First-principles data

compound & symmetry & case & functional & remark & result \\
\hline
fluorinated bixbyite In₂O₃(111) bearing 3.4 F per nm² in bridging sites & - & recoil ejection of O from the surface, primary knock-on atom O, 1.83 Å deeper than the outermost atom, 4 O–In bonds to the slab, directed along the normal toward vacuum, 1.78 nm² cell, 0 K & r²SCAN & not checked against measurements & unrelaxed removal energy of neutral O (all atoms fixed) 6.55 eV \\
AlSb:Te (F-43m, [Te] = 1.1×10²¹ cm⁻³, 6.25% of the Sb sublattice) & - & periodically repeated neutral impurity, at the pure host's r2SCAN+rVV10 lattice constants, SOC not included & r²SCAN & the same calculation in HSE06 missed its lab check & calculated bandgap shift upon doping, measured between the host-like band edges 0.017 eV \\
Al₈Mo₃ & C2/m, No. 12 & V_{Al}-Nᵢ, Al(4i) vacancy, first neighbor Mo at 2.55 Å, β = 101° & r²SCAN & - & relaxation volume in a 220-site supercell 1.4 Å^3; nearest defect atom–Mo distance 1.90 angstrom; separation between the N defect and the vacancy center 1.86 angstrom \\
ordered Hf₀.₅Zr₀.₅O₂ & Pc, No. 7 & W_{Hf}-Mg_{Hf}, polar orthorhombic phase, Hf and Zr in alternate (001) planes, charge +1, spin 1/2, about C1 symmetry, nucleus: Mg with 6 O at 2.03 to 2.38 Å, part of the defect, 2.1 Å from the atom with the most spin & PBEsol on HSE06 geometries & - & C_Q(²⁵Mg) 4.66 MHz; site spin magnetisation (Voronoi-cell integration) -0.004 electrons \\
amorphous indium gallium zinc oxide with an atomic ratio of In:Ga:Zn = 1:3:6 & - & O atom (bonded to 1 Ga and 2 Zn; 3.30 Å from the defect) at an O vacancy (charge 0; the missing O was bonded to 1 Ga and 3 Zn; nearest metals Ga at 1.6 Å, Zn at 1.7 Å, Zn at 1.8 Å, Zn at 2.7 Å and Zn at 3.0 Å) & LAK on r²SCAN geometries & such values missed their lab check; a learned potential made the glass & ¹⁷O NMR quadrupolar coupling parameter C_Q 4.11 MHz \\
amorphous Ga-Zn oxide (Ga:Zn = 1:1) & - & O atom (bonded to 4 Zn; 2.90 Å from the defect) at an O vacancy holding one H (charge +1; as H on metal; the missing O was bonded to 2 Ga and 2 Zn; nearest metals Ga at 1.8 Å, Ga at 2.1 Å, Zn at 2.4 Å, Zn at 2.4 Å and Zn at 3.5 Å) & LAK on r²SCAN geometries & such values missed their lab check; a learned potential made the glass & ¹⁷O NMR quadrupolar coupling parameter C_Q 2.74 MHz \\
bare Ag(111) & - & ordered monolayer of the thiol C6HF5S (R-SH → RS* + ½ H2, R = pentafluorophenyl) & optB88-vdW on rev-vdW-DF2 geometries & this kind of calculation missed its lab check; without the metal adatoms that real thiolates bind & energetically most favorable coverage on a per-molecule basis (out of 2.78, 3.47 and 3.97) 3.47 molecules/nm² \\
Si3N4 on the polar faces of GaN & - & N atom (bonded to 4 Ga at 1.86 to 2.01 Å; 3.2 Å from the defect's centre; 6.0 Å into the GaN from the interface at the N face (000-1) of GaN) at an N vacancy (charge +3; 6.0 Å into the GaN from the interface at the N face (000-1) of GaN) in a stack & r²SCAN ΔSCF on HSE06 geometries & atoms' shifts narrowly missed their lab check; one small model of the interface; a final state kept from drawing electrons into an empty level & defect-induced shift in the N 1s binding energy of the same atom 1.14 eV \\
Al2O3 on 4H-SiC(0001) & - & Al atom (bonded to 5 O at 1.88 to 2.05 Å; 4.1 Å from the defect's centre; 2.1 Å into the amorphous Al2O3 from the interface at the Si face (0001) of 4H-SiC) at interstitial H (charge +1; 4.0 Å into the amorphous Al2O3 from the interface at the Si face (0001) of 4H-SiC) in a stack & HSE06 ΔSCF & atoms' shifts narrowly missed their lab check; one small model of the interface; the frozen core made Al's shifts 12% off in test molecules & Al 2p BE shift (reference: mean peak position inside the amorphous Al₂O₃, defect absent) 0.88 eV \\
Co substituting for Ru at the coincidence interface of RuAl(110) with Si-terminated 3C-SiC(111) & - & one solute atom per 1.64 nm², matched at 13:20 surface cells, rotated by 16.1°, SiC strained by 0.8% and -1.3% & RPBE & not checked against measurements; an idealized interface, with no sites tried inside the SiC & E_seg at the most stable segregation site, relative to a substitutional site in bulk RuAl (negative if bound) -0.03 eV \\
HI adsorbed on Ru(0001) precovered with 1.9 (Cp) per nm² & - & 1.59 nm² cell & RPBE//rev-vdW-DF2 & the same calculation in rev-vdW-DF2 missed its lab check on clean surfaces & adsorption energy E_ads (negative = bound) 0.08 eV \\
zinc-blende ZnS(110) with 1 H₂S per top Zn (⅓ dissociated into SH and H) & - & O atom (in OH; bonded to H, and to S of the surface; accepting an H bond from S, donating an H bond to S) of reacted atomic O (turned into OH (with H from the slab, on S)), 0.82 nm⁻² coverage & PBEsol ΔSCF on r²SCAN+rVV10 geometries & its lab check passed, but had no case like this; the surface is metastable, as it has a lower form; other products may be lower; less sure, as electrons probably drifted into a level that the hole pulls down & O 1s BE (vs. E_vac of the adsorbate-free surface, one-point calibration to experiment) 537.57 eV \\
amorphous indium zinc oxide with an atomic In:Zn ratio of 1:5 & - & Zn atom (with a share of the trapped electrons; neighbours O at 2.00, 2.04 and 2.07 Å; nearest metal Zn at 2.82 Å; 1.68 Å from the defect) at an O vacancy (charge 0; the missing O was bonded to 4 Zn; nearest metals Zn at 1.7 Å, Zn at 1.8 Å, Zn at 1.9 Å, Zn at 2.1 Å and Zn at 3.2 Å) & HSE06 ΔSCF on r²SCAN geometries & not checked against measurements; a learned potential made the glass; it may ionize in a larger cell & Zn 2p core-level binding energy shift relative to the Zn average in the defect-free film 0.07 eV \\
SiH₃SiHSiH₃* → SiH₃SiH* + SiH₃* on Si-terminated Mo₅Si₃(110) & - & - & harmonic transition-state theory on r²SCAN+rVV10//rev-vdW-DF2 & the same calculation in rev-vdW-DF2 missed its lab check on barriers & log10 of the rate constant of the forward reaction in s⁻¹ at 200 °C 8.3; log10 of the rate constant of the forward reaction in s⁻¹ at 300 °C 9.1; log10 of the rate constant of the forward reaction in s⁻¹ at 400 °C 9.6; log10 of the reverse rate constant in s⁻¹ at 300 °C, per site at unit coverages 0.2 \\
Si(111) slab with Br surface coverage of 11.7 atoms per square nanometre, built from the bare (2×2) surface with adatoms and rest atoms & - & reaction 1/2 Br2(g) → Br(surface), 1.53 nm^2 surface supercell & rev-vdW-DF2//r²SCAN+rVV10 & r2SCAN+rVV10 missed its lab check on metals; a rebuilt layer, which a real surface needn't reach; this coverage is unstable against its neighbours, or a lower structure was missed & mean energy change of the reaction on going from zero to this coverage -1.64 eV; mean reaction energy between 10.4 nm⁻² and this coverage 0.18 eV \\
α-PbO₂-type TiO₂ supercell of 16 formula units with 1 Ti replaced by Dy and another 1 by Ta & - & relaxed to zero stress, lowest-energy configuration sampled & PBEsol & the same calculation in r2SCAN+rVV10 missed its lab check; the rutile cell can't hold a distortion that may lower it; these methods wrongly put other TiO2 phases below rutile; the α-PbO2-type cell's phonons weren't tested & relative phase energy E − E(rutile) -45.6 meV per formula unit \\
Mo(110)-(2×1)-O, 0.5 ML O in threefold hollow sites & - & one impact of a neutral 50 eV Ar atom, incident at 55° from the normal, on a line that passes 1.28 Å from O 1.1 Å above the top and 1.56 Å from Mo at the top, slab at 0 K, at the moment of the greatest force on the projectile & r²SCAN & not checked against measurements; one trajectory, not a mean & relative potential energy (reference: substrate at rest, projectile far from the surface) 11.85 eV \\
the reaction Cu(dmap)2* → Cu(dmap)* + dmap* on Al-terminated θ-CuAl2(001) & - & dmap: 1-dimethylamino-2-propoxide & r²SCAN+rVV10//rev-vdW-DF2 & this method puts whole depositions too far uphill; a bond is so stretched that an adsorbate may be little more than its pieces & reaction energy with each species adsorbed separately -1.18 eV \\
ZB GaAs & - & point defect Taᵢ, q = +2, 3 unpaired spins & PBEsol (partly with r²SCAN force constants) + T-matrix & not checked against measurements; the defect's scattering is probably a little low; a charged defect's resonance can depend on the cell's size; leaves out scattering by the defect's spin or reorientation & lowest resonant phonon-scattering frequency, sharp or broad, from the scattering phase shifts 2.0 THz \\
initial complex formed between SiCl(OH)₃ and H₂O in the gas phase before protolytic cleavage to Si(OH)₄ and HCl & - & 2S+1 = 1 & PBE0-D3(BJ)//ωB97X-D3(BJ) & not checked against measurements & enthalpy at 298 K with respect to the infinitely separated reactants -29.5 kJ/mol \\
dicobalt hexacarbonyl tert-butylacetylene adsorbed on bare Ti(0001) & - & coverage 0.84 per nm², intact & r²SCAN+rVV10 & partly dissociated, with a bond stretched by over 18%; may include a change of the slab's magnetic state; the slab's magnetism is unchecked; the slab's magnetism is probably much exaggerated; at best metastable, as a reacted form is lower in r2SCAN+rVV10 & surface distortion energy 1.41 eV; deformation energy of the adsorbate 14.92 eV; interaction term of the adsorption energy, with adsorbate and surface in their deformed geometries -30.13 eV; adsorption energy contribution from nonlocal vdW correlation -1.34 eV \\
amorphous indium gallium zinc oxide with an atomic ratio of In:Ga:Zn = 3:1:2 & - & O atom (bonded to 3 In and 1 Ga; 3.23 Å from the defect) at an O vacancy holding one H (charge -1; as H on metal; the missing O was bonded to 1 In and 2 Zn; nearest metals Zn at 1.8 Å, In at 1.9 Å, Zn at 1.9 Å, In at 3.1 Å and Ga at 3.5 Å) & LAK on r²SCAN geometries & such values missed their lab check; a learned potential made the glass; it may ionize in a larger cell; metals trap two of the electrons, and in HSE06 such forms are almost never as stable as charge +1 & ¹⁷O NMR quadrupolar coupling parameter C_Q -1.92 MHz \\
MoN & Pnma, No. 62 & point defect Inᵢ & PBEsol on r²SCAN geometries & not checked against measurements; the perfect host can distort, which makes this less sure; it pushes an atom of Mo off its site & heat of solution of In from bulk indium 11.26 eV \\
bare (101)-oriented anatase TiO₂ substrate & - & ordered monolayer of the phosphonic acid C7H9O3P (R-PO(OH)2 → RPO3H* + H*, R = benzyl, H* on a surface anion), Γ = 2.58 molecules nm⁻², 1/cell & rev-vdW-DF2 & not checked against measurements; protons moved, so the layer isn't quite the equation's product & monolayer formation energy per molecule from the uncoated substrate and the vapor (negative values favorable) -2.58 eV; SAM formation energy per area vs the unfunctionalized surface and gas-phase precursor (favorable when negative) -6.7 eV/nm² \\
Re & P6₃/mmc, No. 194 & suspended (0001)-oriented film, 1.12 nm in thickness,, 5-atomic-layer-thick film & RPBE on rescaled r²SCAN geometries & this method missed its lab check on elements' work functions & workfunction ϕ 4.83 eV \\
ferroelectric LiNbO₃ & R3c, No. 161 & point defect Ptᵢ & DD-RSH-CAM & a lower state may be missing; a charge may not be stable; the guest may have taken a host atom's site; this method missed its lab check on levels & no-phonon line energy for hole trapping by the defect in charge state +3 3.84 eV; Franck–Condon shift for hole capture at charge +3 1.92 eV; average phonon energy for hole capture in charge state +3 59 meV; lower-bound Huang-Rhys factor for capture of a hole by the defect with charge +3 32.6; classical energy barrier for hole capture by multiphonon emission at charge +3 0.48 eV; PL peak position for radiative hole capture by the +3 charge state 1.92 eV \\
amorphous Ga-Zn oxide (Ga:Zn = 5:1) & - & Ga atom (bonded to 4 O; 3.46 Å from the defect) at an O vacancy (charge +2; the missing O was bonded to 2 Ga and 1 Zn; nearest metals Ga at 2.1 Å, Ga at 2.5 Å, Zn at 2.6 Å, Ga at 2.9 Å and Ga at 3.3 Å) & r²SCAN & not checked against measurements; a learned potential made the glass; includes a lasting rearrangement of the glass; without the cell's charged background, about 0.2 eV higher per unit of positive charge; with the core hole its sign may differ & initial-state Ga 1s core-level binding energy shift relative to the Ga average in the defect-free film 0.15 eV; initial-state gallium 1s core-electron binding energy minus that of the same atom without the defect 0.29 eV \\
perovskite (BaTiO₃)_8 containing 2 Ba-site Bi and 2 Ti-site Sc & - & single SQS supercell, relaxed to zero stress, Cm symmetry, pseudocubic lattice with a ≤ b ≤ c, monodomain at 0 K, strain clamped & r²SCAN+rVV10 with PBEsol's Born charges and ε∞ & this method missed its lab check; the cell is polar, so this may be a frozen ferroelectric's response & min. principal dielectric constant (static) 18.3; intermediate principal component of the diagonalized static dielectric tensor 57.0; static relative permittivity ε_r (maximum principal value) 86.9 \\
adsorbate-free Y₂O₃(111) (bixbyite) & - & reaction Y(CF3COO)2* + CF3COOH(g) → Y(CF3COO)3* + H* (on O) at a top Y atom (originally bonded to 5 O), 1.94 nm^2 surface supercell & ωB97M-V//r²SCAN+rVV10 & not checked against measurements; a state may be metastable & reaction energy ΔE for taking up the ligand -2.48 eV \\
zinc-blende GaSb & F4̄3m, No. 216 & point defect Cu_{Ga}, total magnetic moment 1 μB for q = -1 and 0 μB for q = -2 & DD-r²SCAN & depends on the cell's size; such values missed their lab check & lattice relaxation energy in charge state -1, starting from the relaxed structure of charge state -2 0.03 eV; Huang–Rhys factor S for relaxation in charge state -1 from the geometry of charge state -2 2.4; effective vibrational quantum ħΩ at charge -1 along the generalized coordinate Q between charge states -1 and -2 11 meV; lattice relaxation energy in charge state -2, starting from the relaxed structure of charge state -1 0.03 eV; Huang–Rhys factor S for relaxation in charge state -2 from the geometry of charge state -1 2.5; effective vibrational quantum ħΩ at charge -2 along the generalized coordinate Q between charge states -1 and -2 12 meV \\
gas-phase dissociative electron attachment e⁻ + SiPhF3 → SiPhF2⁻ + F & - & - & CCSD(T)//ωB97X-D3(BJ) & not checked against measurements & reaction threshold energy from thermochemistry at 0 K 5.15 eV \\
wurtzite GaN & P6₃mc, No. 186 & Li_{Ga}-F_{N}, charge 0, Cs symmetry, local vibrational mode: the highest of 6, mostly of atoms other than the defect's Li and F & r²SCAN & may lie within the host's longitudinal optical band & ω_harm 759 cm⁻¹; harmonic wavenumber for a supercell of 72 lattice sites with single-k-point sampling 768 cm⁻¹ \\